First-principles data

## HfSi7C8 (space group P3m1)
PET-OMat-S (machine-learned potential) results
atomic volume: 11.2 Å³ per atom